First-principles data

DFT (PBEsol) predicts that Au3Sn3Bi [R-3] has a bulk modulus of 69 GPa.